Compound  Case  Functional  Remark  Result
gaseous Si2H5⁺  singlet, cation of: disilanyl radical  ωB97X-D3(BJ)  -  zero-point energy 1.096 eV; lowest harmonic wavenumber 47 cm-1; highest harmonic wavenumber 2334 cm-1
amorphous HfO2 with 6.7 F per nm²  reaction Hf(acac)4* → Hf vacancy + Hf(acac)4(g) at a top Hf atom (originally bonded to 5 F and 1 O), 1.19 nm² cell  HSE06-D3(BJ)//r²SCAN+rVV10  not checked against measurements; a state may be metastable; crowded by its periodic images; one patch of a glass that a learned potential made; the surface is metastable, as it has a lower form  desorption energy of the etch product 4.85 eV